{"formula": "Fe7Ir", "sg": "Im-3m, cubic", "xc": "DFT-r2SCAN", "net magnetic moment [μB per atom]": 2.50}
{"formula": "Rh6AuIn5", "sg": "Cmmm", "xc": "RPBE", "adsorption energy of O by RPBE [eV]": 1.195, "adsorption energy of OOH by RPBE [eV]": 3.72, "adsorption energy of O less that of OOH by RPBE [eV]": -2.53}